* ordered Al0.125In0.25Ga0.625As (space group Cm, monoclinic): DFT-LDA energy relative to the composition-weighted average of In3Ga5As8 and Al3Ga5As8 in their Cm forms 4.982 meV per atom